{"formula": "SZO", "sg": "P4mm", "xc": "DFT (r2SCAN)", "electronic permittivity": 4.16, "lowest optical vibration [cm⁻¹]": 57, "highest vibration at Γ, with the longitudinal shift [cm⁻¹]": 760, "largest principal refractive index": 2.04, "largest principal Born charge of Zr [e]": 5.81}